{"formula": "α-GaN", "case": "Ca_Ga-Fe_Ga complex, charge 0, spin 2, about Cs symmetry, nucleus: Ga with 4 N at 1.94 to 1.98 Å, 3.17 Å from the atom with the most spin", "xc": "HSE06", "remark": "the isotropic part lacks core polarization", "A_iso(⁶⁹Ga) [MHz]": 9.48, "dipolar hyperfine coupling T(⁶⁹Ga) (A∥ = A_iso + 2T) [MHz]": 1.18}